Simulation summary

When a Ga atom (bonded to 5 O; 3.69 Å from the defect) at interstitial H (charge +1; as a hydroxyl; nearest metals Zn at 2.5 Å, Ga at 2.6 Å, In at 2.6 Å, In at 2.7 Å and In at 2.7 Å) in amorphous oxide with a metal composition of In:Ga:Zn = 2:3:1 is calculated with LAK on r²SCAN geometries (remark: such values missed their lab check; a learned potential made the glass), the ⁷¹Ga quadrupole coupling C_Q (eQV_zz/h) is -14.1 MHz. We ran DD-PBE0 on r²SCAN geometries on an isolated La atom dissolved in bond-switching-generated amorphous SiO2 of standard density (charge: +1, configurational average over supercells) (remark: not checked against measurements; the glass is a bond-switching model; a lower path may be missing) and found that its barrier for 10 Å migration out of its deepest site is 2.77 eV. We ran r²SCAN+rVV10 on a single Ti adatom on Cu(111) under 1.5% of biaxial compression (remark: this method missed its lab check on metal adatoms) and found that its adatom binding energy relative to the free atom (negative = bound) is -3.402 eV. We ran transition-state theory on r²SCAN+rVV10 on the ligand transfer F* + In(CH3)3 → CH3* + InF(CH3)2, which hands CH3 to a top Si atom (originally bonded to 3 N and 1 F) on β-Si3N4(0001) with 6.0 F and 6.0 NH per nm² (1.50 nm² cell) (remark: this method missed its lab check on barriers; a higher saddle may lie on the way) and found that its log10 of the rate per vacant site in s⁻¹ for barrier crossing from the gas phase, 1 Torr and 150 °C is -16.4, its log10 of the rate per vacant site in s⁻¹ for barrier crossing from the gas phase, 1 Torr and 250 °C is -13.5, its log10 of the rate per vacant site in s⁻¹ for barrier crossing from the gas phase, 1 Torr and 350 °C is -11.5, its log10 of the kinetic constant in s⁻¹ for the adsorbed molecule passing over the barrier at 150 °C is -10.1, its log10 of the kinetic constant in s⁻¹ for the adsorbed molecule passing over the barrier at 250 °C is -6.1 and its log10 of the kinetic constant in s⁻¹ for the adsorbed molecule passing over the barrier at 350 °C is -3.4. When Zn_4 on bare Si(100)-p(2×2) featuring buckled surface dimers, no passivation (best structure from the search, no reaction with the substrate) is calculated with DFT-PBEsol (remark: the same calculation in r2SCAN+rVV10 missed its lab check; may include a change of the surface itself), the ΔE for detaching one adatom to infinite separation on the surface is 0.24 eV. We ran rev-vdW-DF2 on NH3(ads) → NH2(ads) + H(ads) on Ru(0001) at a C2H5 precoverage of 5.9 nm⁻² (supercell area of 1.02 nm²) and found that its breaking N-H bond distance at the TS is 1.51 Å, its ν_imag of the transition state (magnitude, slab frozen) is 1267 cm^-1, its q_Bader(ads) at the TS is -0.27 e and its zero-point vibrational energy correction to the forward reaction barrier is -0.26 eV. We ran RPBE ΔSCF on r²SCAN+rVV10 geometries on a surface Rh atom (bonded to 9 Rh, and to C and Cr of the adsorbate; level with the adsorbate-free surface's top heavy atom; one of 3 alike) beside reacted Cr(CO)6 (split into C4CrO4 (on Rh) and 2 × CO (on Rh)) on clean Rh(111) (θ = 1.01 nm⁻²) (remark: its lab check passed, but had no case like this; other products may be lower) and found that its Rh 3d5/2 binding energy (referenced to the Fermi level, calibrated to one measured line) is 307.25 eV and its ΔE_B(Rh 3d5/2) relative to the substrate line is 0.03 eV. When nitrogen diffusing interstitially in W2C in P-31m, trigonal (ground state N_C with the C atom pushed out, slow axis [001]) is calculated with RPBE + harmonic transition-state theory on rescaled r²SCAN geometries and vibrations (remark: not checked against measurements; the lowest interstitial has a host atom off its site, which may take a high barrier to reach; in the undisturbed crystal it would dissolve less, bind to vacancies more strongly and perhaps move faster; one saddle of the network is mostly a move of host atoms, with an assumed prefactor; most of the impurity would be trapped at vacancies, so a measured diffusivity would be lower; reaching this path from the most stable site may cost more), the common logarithm of the diffusion constant in m² s⁻¹ at 100 °C is -33.0, the common logarithm of the diffusion constant in m² s⁻¹ at 400 °C is -21.4, the common logarithm of the diffusion constant in m² s⁻¹ at 800 °C is -16.1, the Arrhenius activation energy E_a of diffusion at 400 °C is 1.90 eV and the log₁₀[D₀/(m² s⁻¹)] at 400 °C is -7.2.